MACE-MPA-0 (machine-learned potential) gives MoReSbS2 in Pm a bulk modulus B of 81 GPa. PET-OMAD-S (machine-learned potential) gives Ga2TeS2 in P1 a bulk modulus B of 27 GPa. MACE-MPA-0 (machine-learned potential) gives ordered Na0.75Li0.25NbN2 in R-3m a bulk modulus B of 131 GPa. PBEsol predicts that MoZrN2 in P-6m2 has a bulk modulus B of 301 GPa. PET-OMat-S (machine-learned potential) predicts that Rh4Co3FeSc4 in P2/m has a bulk modulus B of 131 GPa. PBEsol gives SnSi2N4 in P2_1/m a bulk modulus B of 194 GPa. PBE predicts that ordered Si2.5Ge0.5N4 in Pm has a bulk modulus B of 223 GPa. PET-OMat-S (machine-learned potential) gives ordered AlP0.5As0.25Sb0.25 in Pmm2 a bulk modulus B of 68 GPa. PET-OMat-S (machine-learned potential) gives Cu4Pt in R-3m a bulk modulus B of 160 GPa. MACE-MPA-0 (machine-learned potential) gives WNbTa2O8 in P-1 (remark: doubtful: it relaxed to a cell whose proportions differ from the given one's by over 8%) a bulk modulus B of 190 GPa. PET-OMat-S (machine-learned potential) predicts that Ho3YN4 in Pm-3m has a bulk modulus B of 157 GPa. PBE gives In6SbAs2P3 in P31m a bulk modulus B of 50 GPa. PET-OMAD-S (machine-learned potential) predicts that ordered Hf0.6Ti0.4N in Immm has a bulk modulus B of 268 GPa. PBE gives Mg6SiSn2 in Immm a bulk modulus B of 45 GPa. MACE-MPA-0 (machine-learned potential) gives AlCo8Nb3 in C2/m a bulk modulus B of 220 GPa. PET-OMat-S (machine-learned potential) predicts that NiPtFe2 in P4/mmm has a bulk modulus B of 173 GPa. PET-OMat-S (machine-learned potential) gives InGaN2 in P3m1 a bulk modulus B of 137 GPa. PET-OMAD-S (machine-learned potential) gives SnWSe4 in Imma a bulk modulus B of 32 GPa. LAK gives Pb3Al in Pm-3m a bulk modulus B of 34 GPa. PBEsol gives ordered Cs0.5Rb0.5Ag2I3 in Amm2 a bulk modulus B of 12 GPa. MACE-MPA-0 (machine-learned potential) predicts that ordered Sn0.0625Si0.4375Ge0.5 in F-43m has a bulk modulus B of 70 GPa. PBE predicts that ordered AlSb0.25As0.5P0.25 in P-42m has a bulk modulus B of 65 GPa. PET-MAD-S 1.6 (machine-learned potential) predicts that CsCl-type rhodium aluminide has a bulk modulus B of 174 GPa. PET-OMAD-S (machine-learned potential) predicts that ordered Ge0.5SiSn0.5C in P3m1 has a bulk modulus B of 121 GPa.